rhombohedral CdSnPAs [No. 160] was studied in DFT (PBEsol), where its volume per atom equals 27 Å^3/atom.
Al3Ga5N8 [I-4m2] was studied in PET-MAD-S 1.6 (machine-learned potential), where its volume per atom equals 11 Å^3/atom.
GaSb [I-4m2] was studied in PET-OMAD-S (machine-learned potential), where its volume per atom equals 23 Å^3/atom.
Within MACE-MPA-0 (machine-learned potential), cubic ZnHg3Te4 [No. 215] is found to have a volume per atom of 35 Å^3/atom.